Within r2SCAN+rVV10, Al0.75Sc0.25N in the flat-layer P6_3/mmc-type hexagonal structure (planarity imposed), with Zn on 4.17% and Zr on 4.17% of cation sites (zero external stress, random alloy modelled by one Al32Sc12Zr2Zn2N48 SQS) is found to have a CN_eff(Al) of 4.5, an average bond length of Al of 1.969 Å, a CN_eff(Zr) of 4.8, an average bond length of Zr of 2.089 Å, a CN_eff(Sc) of 4.8 and an average bond length of Sc of 2.111 Å.